DFT results

Formula, Method, Remark, Result
film of Mo3B2(110) on MgO2H2(0001), r2SCAN+rVV10, this method failed a lab check: work of separation, work of separation per unit area 0.534 J m⁻²
film of NdPdBi(110) on ZnCN2(110), r2SCAN+rVV10, -, work of separation per unit area 0.871 J m⁻²; shortest nearest-neighbor distance across the interface 2.29 Å; interfacial dipole shift -1.02 eV